According to PBE+D3(BJ), a freestanding sheet of Sb2SeTe2 (two layers, parallel, Te over Te) has a binding energy per unit area between the two layers of 0.451 J/m2.